PBEsol on HSE06 geometries run on SiO2 on (11-20)-oriented SiC (4H polytype), Si on C's site (charge +1; spin moment 1 μB; 6.9 Å into the 4H-SiC from the interface; nearest its centre are Si at 0.0 Å, Si at 2.2 Å and Si at 2.2 Å) in a stack (remark: atoms' shifts narrowly missed their lab check; one small model of the interface) finished: defect-induced Si 2p BE shift without final-state effects (mean of 2 atoms 2.2 Å from the defect center, lower signed value of the 2 site types there) = -0.04 eV, initial-state Si 2p BE shift due to the defect for the atom with the higher of 2 distinct values 2.2 Å from its center = 0.02 eV, defect-induced initial-state ΔEB(Si 2p) for one atom at a distance of 2.3 Å from the defect center = 0.32 eV, initial-state C 1s binding-energy shift caused by the defect (one atom 3.1 Å from the defect's centre, the 4th highest in value of 4 sorts there) = 0.35 eV, initial-state defect-induced C 1s BE shift (mean of 2 atoms, 3.1 Å from the defect's centre, 3rd highest of 4 sorts there) = 0.47 eV, defect-induced C 1s core-level binding energy shift (initial-state approximation, single atom at 3.1 Å from the defect centre, 2nd highest in value of 4 groups there) = 0.53 eV
PBEsol on HSE06 geometries run on SiO2/Si(001) stack stretched biaxially by 1.5%, Si vacancy (charge +2; 2.1 Å into the Si from the interface; nearest its centre are Si at 0.8 Å, O at 1.1 Å and O at 2.3 Å) in a stack (remark: atoms' shifts narrowly missed their lab check; one small model of the interface; atoms move off their sites) finished: defect-induced initial-state ΔEB(Si 2p) for one atom at a distance of 4.1 Å from the defect center = 0.46 eV, defect-induced initial-state ΔEB(O 1s) for one atom at a distance of 4.1 Å from the defect center = 0.53 eV, initial-state contribution to the defect-induced Si 2p binding-energy shift ΔEB of an individual atom 4.2 Å from the defect center (algebraically lower of 2 distinct shifts at that distance) = 0.49 eV, initial-state Si 2p BE shift due to the defect for the atom with the higher of 2 distinct values 4.2 Å from its center = 0.55 eV